DFT results

cesium selenide (P4$_{2}$/mnm, tetragonal) | rev-vdW-DF2 | crystal density 3.22 g cm⁻³ | decomposition energy ΔE$_{d}$ (compound minus competing phases) 150 meV per atom; vs measured: Cs2Se (phase not stated): density = 4.39 g/cm³ (pycnometric)